Simulation summary

DFT (r2SCAN) predicts that an O atom (bonded to 2 In and 1 Ga; to 3 In and 1 Ga without the defect; 3.32 Å from the defect) at an O vacancy (charge 0; the missing O was bonded to 2 In and 1 Ga; nearest metals In at 1.7 Å, In at 1.8 Å, Ga at 2.2 Å, In at 3.6 Å and Zn at 3.8 Å) in amorphous oxide with a metal composition of In:Ga:Zn = 10:1:1 (remark: such values missed their lab check; a learned potential made the glass; it may ionize in a larger cell) has a quadrupole coupling C_Q of ¹⁷O of 1.91 MHz and a field-gradient asymmetry η of 0.83. HSE06 on r2SCAN geometries predicts that an O atom (bonded to 2 In and 1 Ga; 3.71 Å from the defect) at an O vacancy holding one H (charge +1; as H on metal; the missing O was bonded to 3 In and 1 Ga; nearest metals In at 2.1 Å, Ga at 2.1 Å, In at 2.4 Å, In at 2.6 Å and In at 3.3 Å) in amorphous In-Ga oxide (In:Ga = 2:1) (remark: such values missed their lab check; a learned potential made the glass) has a quadrupole coupling C_Q of ¹⁷O of 5.38 MHz. HSE06 on r2SCAN geometries predicts that an O atom (bonded to 1 In and 2 Ga; 3.99 Å from the defect) at an O vacancy (charge +2; the missing O was bonded to 2 In and 1 Ga; nearest metals In at 2.2 Å, Ga at 2.3 Å, In at 2.4 Å, In at 3.3 Å and Ga at 3.6 Å) in low-density amorphous structure of InGaZnO4 at 5.53 grams per cubic centimetre (remark: such values missed their lab check; a learned potential made the glass) has a quadrupole coupling C_Q of ¹⁷O of 5.82 MHz. DFT (r2SCAN) predicts that an O atom (bonded to 4 Zn; 2.81 Å from the defect) at an O vacancy holding two H (charge 0; as two H on metals; the missing O was bonded to 1 In and 3 Zn; nearest metals Zn at 1.9 Å, Zn at 2.1 Å, In at 2.1 Å, Zn at 2.8 Å and Zn at 3.3 Å) in amorphous oxide with a metal composition of In:Ga:Zn = 3:1:1 (remark: such values missed their lab check; a learned potential made the glass) has a quadrupole coupling C_Q of ¹⁷O of 0.61 MHz and a field-gradient asymmetry η of 0.20. DFT (r2SCAN) gives an O atom (bonded to 3 In; 3.81 Å from the defect) at an O vacancy (charge 0; the missing O was bonded to 3 In; nearest metals In at 1.8 Å, In at 1.8 Å, In at 2.1 Å, Ga at 3.6 Å and Zn at 3.7 Å) in amorphous oxide with a metal composition of In:Ga:Zn = 3:1:2 (remark: such values missed their lab check; a learned potential made the glass) a quadrupole coupling C_Q of ¹⁷O of 3.96 MHz and a field-gradient asymmetry η of 0.62. DFT (r2SCAN) gives an O atom (bonded to 1 Ga and 2 Zn; 3.37 Å from the defect) at interstitial H (charge -1; as a hydroxyl; nearest metals Ga at 2.4 Å, Zn at 2.5 Å, Zn at 2.5 Å, Zn at 2.6 Å and Zn at 3.0 Å) in amorphous Ga-Zn-O with Ga:Zn = 1:2 (remark: such values missed their lab check; a learned potential made the glass; it may ionize in a larger cell; metals trap two of the electrons, and in HSE06 such forms are almost never as stable as charge +1) a quadrupole coupling C_Q of ¹⁷O of 4.72 MHz and a field-gradient asymmetry η of 0.16. LAK on r2SCAN geometries predicts that an O atom (bonded to 1 Ga and 3 Zn; 3.92 Å from the defect) at interstitial H (charge -1; as H on metal; nearest metals Zn at 1.7 Å, Zn at 1.7 Å, Zn at 2.9 Å, Ga at 3.0 Å and Zn at 3.3 Å) in amorphous In-Ga-Zn oxide (In:Ga:Zn = 1:3:6) (remark: such values missed their lab check; a learned potential made the glass; usually not the lowest form at this charge; includes a lasting rearrangement of the glass) has a quadrupole coupling C_Q of ¹⁷O of 2.87 MHz. DFT (r2SCAN) gives an O atom (neighbours Zn at 2.02 Å (which has 4 O), In at 2.08 Å (5 O), In at 2.12 Å (5 O), In at 2.32 Å (6 O); 2.94 Å from the defect) at an O vacancy holding one H (charge +1; as H on metal; the missing O was bonded to 4 In; nearest metals In at 2.1 Å, In at 2.2 Å, In at 2.8 Å, Zn at 3.2 Å and In at 3.2 Å) in amorphous In-Zn-O with In:Zn = 1:1 (remark: such values missed their lab check; a learned potential made the glass; includes a lasting rearrangement of the glass) a quadrupole coupling C_Q of ¹⁷O of -2.39 MHz and a field-gradient asymmetry η of 0.58. DFT (r2SCAN) predicts that an O atom (of a hydroxyl; neighbours Zn at 2.07 Å (which has 4 O), In at 2.22 Å (5 O), In at 2.32 Å (6 O); H at 0.969 Å; 0.97 Å from the defect) at interstitial H (charge -1; as a hydroxyl; nearest metals Zn at 2.4 Å, Zn at 2.5 Å, In at 2.8 Å, In at 2.9 Å and In at 2.9 Å) in amorphous oxide with a metal composition of In:Ga:Zn = 2:2:1 (remark: such values missed their lab check; a learned potential made the glass; metals trap two of the electrons, and in HSE06 such forms are almost never as stable as charge +1; includes a lasting rearrangement of the glass) has a quadrupole coupling C_Q of ¹⁷O of -6.18 MHz and a field-gradient asymmetry η of 0.12. HSE06 on r2SCAN geometries predicts that an O atom (bonded to 2 In and 1 Ga; to 2 In and 2 Ga without the defect; 2.04 Å from the defect) at an O vacancy (charge +2; the missing O was bonded to 2 In, 1 Ga and 1 Zn; nearest metals Zn at 2.0 Å, In at 2.3 Å, In at 2.4 Å, Ga at 2.5 Å and Ga at 2.7 Å) in amorphous oxide with a metal composition of In:Ga:Zn = 4:2:3 (remark: such values missed their lab check; a learned potential made the glass) has a quadrupole coupling C_Q of ¹⁷O of 5.28 MHz. DFT (r2SCAN) predicts that an O atom (bonded to 4 In at 2.13 to 2.38 Å) in amorphous oxide with a metal composition of In:Ga:Zn = 2:1:1 (defect-free, quenched sample 7) (remark: such values missed their lab check; a learned potential made the glass; the sign means little, as η is near 1) has a quadrupole coupling C_Q of ¹⁷O of 0.87 MHz and a field-gradient asymmetry η of 0.91. r2SCAN with semicore states gives an O atom (bonded to 2 Ga and 1 Zn at 1.84 to 1.97 Å) (the higher in coupling of 2 such) in amorphous oxide with a metal composition of In:Ga:Zn = 1:3:2 (defect-free, quenched sample 3) (remark: such values missed their lab check; a learned potential made the glass) a quadrupole coupling C_Q of ¹⁷O of 4.43 MHz. DFT (r2SCAN) predicts that an O atom (bonded to 3 Ga; 3.93 Å from the defect) at interstitial H (charge -1; as a hydroxyl; nearest metals Ga at 2.4 Å, Ga at 2.4 Å, Ga at 2.5 Å, Ga at 2.8 Å and Ga at 3.2 Å) in non-crystalline Ga2O3 (remark: such values missed their lab check; a learned potential made the glass; metals trap two of the electrons, and in HSE06 such forms are almost never as stable as charge +1; includes a lasting rearrangement of the glass) has a quadrupole coupling C_Q of ¹⁷O of 5.16 MHz and a field-gradient asymmetry η of 0.03. DFT (r2SCAN) gives an O atom (bonded to 2 In and 2 Zn; 2.80 Å from the defect) at an O vacancy (charge 0; the missing O was bonded to 1 Ga and 2 Zn; nearest metals Zn at 1.5 Å, Ga at 1.6 Å, Zn at 1.8 Å, Zn at 3.4 Å and In at 3.6 Å) in amorphous oxide with a metal composition of In:Ga:Zn = 1:1:4 (remark: such values missed their lab check; a learned potential made the glass) a quadrupole coupling C_Q of ¹⁷O of 0.93 MHz and a field-gradient asymmetry η of 0.57. DFT (r2SCAN) gives an O atom (of a hydroxyl; neighbours Ga at 1.85 Å (which has 4 O), Ga at 1.97 Å (5 O); H at 1.019 Å; 1.02 Å from the defect) at interstitial H (charge -1; as a hydroxyl; nearest metals Ga at 2.5 Å, Ga at 2.5 Å, Ga at 2.7 Å, Ga at 3.0 Å and Ga at 3.1 Å) in amorphous In-Ga-O with In:Ga = 1:5 (remark: such values missed their lab check; a learned potential made the glass; metals trap two of the electrons, and in HSE06 such forms are almost never as stable as charge +1; includes a lasting rearrangement of the glass) a quadrupole coupling C_Q of ¹⁷O of 6.61 MHz and a field-gradient asymmetry η of 0.42. DFT (r2SCAN) predicts that an O atom (bonded to 3 In and 1 Zn; 2.96 Å from the defect) at interstitial H (charge -1; as H on metal; nearest metals Zn at 1.7 Å, In at 1.9 Å, In at 2.9 Å, Zn at 3.1 Å and In at 3.5 Å) in amorphous oxide with a metal composition of In:Ga:Zn = 5:1:3 (remark: such values missed their lab check; a learned potential made the glass; usually not the lowest form at this charge; includes a lasting rearrangement of the glass) has a quadrupole coupling C_Q of ¹⁷O of 1.67 MHz and a field-gradient asymmetry η of 0.89. LAK on r2SCAN geometries gives an O atom (bonded to 2 In and 1 Ga; 2.68 Å from the defect) at an O vacancy holding one H (charge -1; as H on metal; the missing O was bonded to 1 In, 1 Ga and 2 Zn; nearest metals Zn at 2.1 Å, In at 2.3 Å, Zn at 2.3 Å, Ga at 2.5 Å and Ga at 3.4 Å) in amorphous In-Ga-Zn oxide (In:Ga:Zn = 1:1:2) (remark: such values missed their lab check; a learned potential made the glass; metals trap two of the electrons, and in HSE06 such forms are almost never as stable as charge +1; includes a lasting rearrangement of the glass) a quadrupole coupling C_Q of ¹⁷O of -4.88 MHz. DFT (r2SCAN) gives an O atom (bonded to 1 In and 3 Zn; 2.79 Å from the defect) at an O vacancy holding one H (charge -1; as H on metal; the missing O was bonded to 1 In, 1 Ga and 2 Zn; nearest metals Zn at 1.9 Å, Ga at 1.9 Å, In at 2.2 Å, Zn at 2.3 Å and Zn at 3.4 Å) in amorphous oxide with a metal composition of In:Ga:Zn = 5:1:6 (remark: such values missed their lab check; a learned potential made the glass; it may ionize in a larger cell; metals trap two of the electrons, and in HSE06 such forms are almost never as stable as charge +1) a quadrupole coupling C_Q of ¹⁷O of -1.04 MHz and a field-gradient asymmetry η of 0.62. DFT (r2SCAN) predicts that an O atom (bonded to 1 In and 2 Ga; to 2 In and 2 Ga without the defect; 3.32 Å from the defect) at interstitial H (charge -1; as H on metal; nearest metals Ga at 1.7 Å, In at 2.0 Å, Ga at 3.3 Å, In at 3.3 Å and In at 3.4 Å) in amorphous In-Ga-O with In:Ga = 1:1 (remark: such values missed their lab check; a learned potential made the glass; usually not the lowest form at this charge) has a quadrupole coupling C_Q of ¹⁷O of -2.94 MHz and a field-gradient asymmetry η of 0.85. r2SCAN with semicore states predicts that an O atom (bonded to 2 In, 1 Ga and 1 Zn at 1.95 to 2.22 Å) in amorphous oxide with a metal composition of In:Ga:Zn = 4:1:1 (defect-free, quenched sample 4) (remark: such values missed their lab check; a learned potential made the glass; the sign means little, as η is near 1) has a quadrupole coupling C_Q of ¹⁷O of 1.46 MHz. DFT (r2SCAN) predicts that an O atom (bonded to 1 In and 3 Zn; 3.57 Å from the defect) at interstitial H (charge -1; as a hydroxyl; nearest metals Zn at 2.3 Å, Zn at 2.4 Å, Zn at 2.5 Å, Zn at 2.7 Å and Zn at 2.9 Å) in amorphous In-Zn-O with In:Zn = 1:3 (remark: such values missed their lab check; a learned potential made the glass; it may ionize in a larger cell; metals trap two of the electrons, and in HSE06 such forms are almost never as stable as charge +1; includes a lasting rearrangement of the glass) has a quadrupole coupling C_Q of ¹⁷O of -2.82 MHz and a field-gradient asymmetry η of 0.66. DFT (r2SCAN) predicts that an O atom (bonded to 2 Ga and 2 Zn; 2.88 Å from the defect) at interstitial H (charge -1; as H on metal; nearest metals Ga at 1.6 Å, Ga at 2.5 Å, Ga at 2.8 Å, Ga at 3.0 Å and Ga at 3.3 Å) in amorphous Ga-Zn oxide (Ga:Zn = 5:1) (remark: such values missed their lab check; a learned potential made the glass; usually not the lowest form at this charge; the sign means little, as η is near 1) has a quadrupole coupling C_Q of ¹⁷O of 2.28 MHz and a field-gradient asymmetry η of 0.97. DFT (r2SCAN) predicts that an O atom (bonded to 1 In and 3 Zn at 1.87 to 2.31 Å) in amorphous In-Zn-O with In:Zn = 2:1 (defect-free, quenched sample 1) (remark: such values missed their lab check; a learned potential made the glass) has a quadrupole coupling C_Q of ¹⁷O of 2.53 MHz and a field-gradient asymmetry η of 0.78. DFT (r2SCAN) predicts that an O atom (bonded to 1 In, 1 Ga and 1 Zn at 1.85 to 2.17 Å) in amorphous oxide with a metal composition of In:Ga:Zn = 2:1:2 (defect-free, quenched sample 3) (remark: such values missed their lab check; a learned potential made the glass) has a quadrupole coupling C_Q of ¹⁷O of 4.62 MHz and a field-gradient asymmetry η of 0.37. DFT (r2SCAN) predicts that an O atom (bonded to 2 Ga and 2 Zn; 3.65 Å from the defect) at an O vacancy holding one H (charge -1; as H on metal; the missing O was bonded to 1 In, 2 Ga and 1 Zn; nearest metals Ga at 1.8 Å, In at 2.0 Å, In at 2.2 Å, Zn at 2.5 Å and In at 3.2 Å) in amorphous In-Ga-Zn oxide (In:Ga:Zn = 1:2:1) (remark: such values missed their lab check; a learned potential made the glass; the structure isn't a minimum in HSE06; metals trap two of the electrons, and in HSE06 such forms are almost never as stable as charge +1; the sign means little, as η is near 1) has a quadrupole coupling C_Q of ¹⁷O of 3.73 MHz and a field-gradient asymmetry η of 0.91.